With DFT-r2SCAN, we obtain for the (010) surface of Ca2Ga2O5 (Ima2) (remark: on (010), N next to Ga, H to O) a DFT-r2SCAN energy of side-by-side NH3 dissociation products of -1.39 eV.
Calculations on the (001) surface of Sr2InAl3 (Cm) with DFT-r2SCAN (remark: on the SrAl side of (001), N next to Sr, H to Al) yield a DFT-r2SCAN energy of side-by-side NH3 dissociation products of -1.01 eV.